When the reaction [C2H3O2]* + HfCp2Me2 → Me* + [C2H3O2]Hf(C5H5)2Me* (HfCp2Me2 = bis(cyclopentadienyl)dimethylhafnium) at a full inhibitor layer of acetic acid (bound by AcOH → C2H3O2* + ½ H2; 6.7 per nm²), less one molecule per cell, on clean Cu(111) (1.48 nm² supercell) is calculated with optB88-vdW//r2SCAN+rVV10 (remark: not checked against measurements; from a constrained structure, not a true saddle), the ΔE‡ relative to the separated reactants is -0.03 eV and the reaction barrier from the adsorbed state is 0.71 eV.

We ran r2SCAN+rVV10 on H2O adsorbed on a full inhibitor layer of (dimethylamino)dimethyl(octyl)silane (bound by SiMe2(nOct)(NMe2) + H* → SiC10H23* + C2H7N; 2.8 per nm²) on amorphous SiO2 with 4.1 OH per nm² (1.45 nm² cell) (remark: this method missed its lab check on layers' densities and losses; one patch of a glass that a learned potential made; the reference surface relaxed to a lower form; the slab has a lower form) and found that its molecular ΔE_ads (negative for binding) is -0.41 eV.

We ran transition-state theory on optB88-vdW//r2SCAN+rVV10 on the reaction Ru(dmpd)* + H2 → RuH* + Hdmpd on hydroxylated monoclinic ZrO2(-111), with 4.5 bridging OH per nm², carrying the product of O-H* + Ru(dmpd)2 → O-Ru(dmpd)* + Hdmpd (1.33 nm² cell, gas at 10 Pa) (remark: not checked against measurements; includes a rearrangement of the surface; the precursor's own reaction is doubtful; with estimated vibrations) and found that its log10 of the rate constant from the adsorbed state in s⁻¹ at 250 °C is 7.0.

When the reaction [C4H9S]* + HfCp(NMe2)3 → NMe2* + [C4H9S]Hf(C5H5)(NMe2)2 (HfCp(NMe2)3 = (cyclopentadienyl)tris(dimethylamido)hafnium) at a full inhibitor layer of butanethiol (bound by BuSH → C4H9S* + ½ H2; 6.1 per nm²), less one molecule per cell, on clean W(110) (1.48 nm² supercell) is calculated with rev-vdW-DF2//r2SCAN+rVV10 (remark: not checked against measurements; from a constrained structure, not a true saddle; the reference layer relaxed to a lower form), the ΔE‡ relative to the separated reactants is 7.51 eV and the reaction barrier from the adsorbed state is 8.06 eV.

When the reaction [C8H17O3P]H* + MoCl5 → [C8H17O3P]MoCl4* + HCl at a full inhibitor layer of octylphosphonic acid (bound by OctPO3H2 → PC8H18O3* + ½ H2; 5.0 per nm²) on bare TiN(100) (1.78 nm² cell, gas at 10 Pa) is calculated with transition-state theory on r2SCAN+rVV10 (remark: not checked against measurements; a higher saddle may lie on the way; with estimated vibrations), the log10(k_rev/s⁻¹) at 400 °C is 3.7 and the log10 of the reactive uptake coefficient at 400 °C is -4.0.

We ran transition-state theory on r2SCAN+rVV10 on the reaction SiH3Cl → SiH3* + Cl* (with one of the surface's OH pulled off it and onto the Si in the product's settled form, so that the unit has no bond to the surface) on a-Al₂O₃ slab with 7.2 surface OH per nm² (A = 1.11 nm², P = 10 Pa) (remark: this method missed its lab check on sticking probabilities; a lower path may exist; includes a surface proton's move; one patch of a glass that a learned potential made; the slab has a lower form; with estimated vibrations) and found that its log₁₀ of the Arrhenius prefactor for the surface reaction starting from the adsorbed state, in s⁻¹, at 250 °C is 12.5 and its log10 of the rate constant from the adsorbed state in s⁻¹ at 250 °C is 0.6.

We ran rev-vdW-DF2//r2SCAN+rVV10 on the reaction Ru(tmm)(CO)3 → Ru(tmm)(CO)2* + CO (Ru(tmm)(CO)3 = tricarbonyl(trimethylenemethane)ruthenium) at a full inhibitor layer of aniline (bound by aniline + OH* → C6H6N* + H2O; 2.7 per nm²), less one molecule per cell, on Mo native oxide, modeled as a-MoO₃ with 4.1 OH/nm² (1.46 nm² supercell) (remark: not checked against measurements; a structure isn't fully relaxed; one patch of a glass that a learned potential made) and found that its ΔE, separated reactants → adsorbed products is 0.45 eV and its reaction energy from the separated reactants to the separated products is 0.66 eV.

We ran transition-state theory on optB88-vdW//r2SCAN+rVV10 on bis(ethylcyclopentadienyl)ruthenium adsorbed on a full inhibitor layer of aniline (bound by aniline → aniline*; 3.3 per nm²), less one molecule per cell, on amorphous HfO₂ with 6.7 × 10¹⁴ F atoms/cm² (1.19 nm² supercell) (remark: not checked against measurements; one patch of a glass that a learned potential made; the slab has a lower form; with estimated vibrations) and found that its Arrhenius activation energy for molecular desorption (250 °C) is 1.25 eV, its log10 of the molecular desorption rate constant in s⁻¹ at 150 °C is 3.3, its log10 of the molecular desorption rate constant in s⁻¹ at 250 °C is 6.2 and its log10 of the molecular desorption rate constant in s⁻¹ at 350 °C is 8.1.

When tetrakis(dimethylamido)hafnium adsorbed on a full inhibitor layer of phenol (bound by phenol → C6H5O* + H*; 1.7 per nm²) on amorphous Si3N4 with 4.3 NH2 and 4.3 NH per nm² (1.16 nm² cell) is calculated with transition-state theory on optB88-vdW//r2SCAN+rVV10 (remark: not checked against measurements; one patch of a glass that a learned potential made; the slab has a lower form; with estimated vibrations), the Arrhenius activation energy for molecular desorption (250 °C) is 1.30 eV, the log10 of the molecular desorption rate constant in s⁻¹ at 150 °C is 3.6, the log10 of the molecular desorption rate constant in s⁻¹ at 250 °C is 6.6 and the log10 of the molecular desorption rate constant in s⁻¹ at 350 °C is 8.6.

We ran transition-state theory on rev-vdW-DF2//r2SCAN+rVV10 on the reaction Ru(acac)2(CO)2 → Ru(acac)2(CO)* + CO* (Ru(acac)2(CO)2 = bis(acetylacetonato)dicarbonylruthenium) at a full inhibitor layer of acetic acid (bound by AcOH → C2H3O2* + ½ H2; 7.6 per nm²) on bare Ru(0001) (1.57 nm² cell, gas at 10 Pa) (remark: not checked against measurements; from a constrained structure, not a true saddle; its electronic state is in doubt; the final products' energy is unknown; the inhibitors move aside, over an unknown barrier; with estimated vibrations) and found that its log10 of the net rate per site in s⁻¹ at 150 °C, ignoring competing reactions is -72.4, its log10 of the net rate per site in s⁻¹ at 250 °C, ignoring competing reactions is -59.3 and its log10 of the net rate per site in s⁻¹ at 350 °C, ignoring competing reactions is -50.3.

When tris(tert-butoxy)(hydroxy)silane adsorbed on a full inhibitor layer of aniline (bound by aniline → C6H6N* + ½ H2; 2.6 per nm²), less one molecule per cell, on clean Mo(110) (A = 1.54 nm², P = 10 Pa) is calculated with transition-state theory on optB88-vdW//r2SCAN+rVV10 (remark: not checked against measurements; with estimated vibrations), the log₁₀ of the equilibrium fractional surface coverage of the undissociated molecule at 250 °C, reactions excluded is -1.4.

When the reaction Ru(tmm)(CO)3 → Ru(tmm)(CO)2* + CO (Ru(tmm)(CO)3 = tricarbonyl(trimethylenemethane)ruthenium) at a full inhibitor layer of (dimethylamino)trimethylsilane (bound by SiMe3(NMe2) + H* → SiC3H9* + C2H7N; 3.4 per nm²), less one molecule per cell, on 2×1 reconstruction of Si(100) with one OH and one H coadsorbed on each dimer and OH at the same end of every dimer in a row (A = 1.18 nm², P = 10 Pa) is calculated with transition-state theory on HSE06-D3(BJ)//r2SCAN+rVV10 (remark: not checked against measurements; from a constrained structure, not a true saddle; with estimated vibrations), the activation energy of the reaction from the adsorbed state, from the local Arrhenius slope at 250 °C is 1.99 eV, the log10 of the rate constant from the adsorbed state in s⁻¹ at 250 °C is -5.9, the log10(k_rev/s⁻¹) at 250 °C is 11.2 and the log10 of the reactive uptake coefficient at 250 °C is -17.0.

We ran optB88-vdW//r2SCAN+rVV10 on the reaction Ru(dmpd)2 → C14H21Ru* + H* (by C-H scission; Ru(dmpd)2 = bis(2,4-dimethylpentadienyl)ruthenium) on bare Pt(111) (1.07 nm² cell) (remark: r2SCAN+rVV10 missed its lab check on barriers; a higher saddle may lie on the way; its electronic state is in doubt) and found that its ΔE‡ relative to the separated reactants is -1.13 eV.

When the reaction O-H* + MoOCl4 → O-MoOCl3* + HCl on Si₀.₅Ge₀.₅(100) with Si-OH and Ge-H on every dimer, zigzagging between the two sides of the row (1.22 nm² supercell) is calculated with optB88-vdW//r2SCAN+rVV10 (remark: r2SCAN+rVV10 missed its lab check on barriers; an electron probably moves on adsorption; one random arrangement of the alloy), the reaction barrier from the adsorbed state is 0.73 eV.

We ran r2SCAN+rVV10 on the reaction Hf(NMe2)4 → Hf(NMe2)3* + NMe2* (Hf(NMe2)4 = tetrakis(dimethylamido)hafnium) at a full inhibitor layer of butanethiol (bound by BuSH → C4H9S* + ½ H2; 6.5 per nm²), less one molecule per cell, on bare NiAl(110) (0.92 nm² cell) (remark: a surface atom is drawn up, over an unknown barrier; an inhibitor lifts off the surface, over an unknown barrier; an unconfirmed saddle; includes a rearrangement of the surface; the inhibitors move aside, over an unknown barrier; the reference layer relaxed to a lower form) and found that its TS bond length of the reacting Hf–N pair is 2.71 Å and its TS bond length of the reacting N–Ni pair is 1.81 Å.

We ran r2SCAN+rVV10 on the reaction Mo(PhEt)(PhEt·H)* + H2 → MoH(PhEt)(PhEt·H)* + H* (with that H on an atom that held the fragment) on product state of O-H* + Mo(PhEt)2 → O-Mo(PhEt)(PhEt·H)* on a-Ta₂O₅ at 4.7 OH nm⁻² (1.27 nm² supercell) (remark: not checked against measurements; a higher saddle may lie on the way; a lower path may exist; one patch of a glass that a learned potential made; the precursor's own reaction is doubtful; the reference surface isn't in its lowest form; the slab has a lower form; the surface rearranged as it relaxed) and found that its ΔE‡ relative to the separated reactants is 1.17 eV.